tetragonal AlNi8 (I4/mmm, tetragonal), lattice parameters set to Cr8Al values by DFT-r2SCAN → electronic DOS in a window of about ±0.2 eV centered on the Fermi energy 1.211 states/eV per atom, spin polarization near the Fermi level -63.47 %, maximum atom-resolved spin moment 0.575 μ_B
hexagonal AlGaFe4N2 (P-6m2, hexagonal) by PET-OMat-S (machine-learned potential) → single-crystal elastic constant C44 70.28 GPa, Voigt-Reuss-Hill Poisson ratio ν_VRH 0.323, longitudinal wave velocity of the polycrystalline aggregate 5.758 km s⁻¹, transverse sound velocity vt of the polycrystalline aggregate 2.945 km s⁻¹, Debye temperature from elastic constants 447.0 K
cubic GaCo2Ge (Fm-3m, cubic) by PET-OMat-S (machine-learned potential) → longitudinal wave velocity of the polycrystalline aggregate 4.974 km s⁻¹, transverse sound velocity vt of the polycrystalline aggregate 2.307 km s⁻¹, Debye temperature from elastic constants 335.9 K
rhombohedral GaCrF6 (R-3, rhombohedral) by DFT-r2SCAN → maximum atom-resolved spin moment 2.848 μ_B